Computed values

| compound | functional | remark | relative total energy (Pnma phase taken as zero) [meV/atom] |
|---|---|---|---|
| rutile TiO₂ | PBE+U | doubtful: it includes the strain energy of another functional's geometry | -21.78 |